Formula, System, Theory, Remark, Passivation reaction energy (negative if exothermic) exchanging atoms with grey As and Si (Fermi level at mid-gap of Si) [eV]
a Si dangling bond (backed by two O and one Si) with As in place of the Si near the interface of SiO2 on Si(110), 1.4 Å into the amorphous SiO2 from interface 1, DFT (r2SCAN), one site in one model; not checked against measurements, 1.28